Computed values

According to PET-OMat-S (machine-learned potential), monoclinic TaCo intermetallic (P2_1/m, No. 11) has a V/N of 14.4 A^3/atom.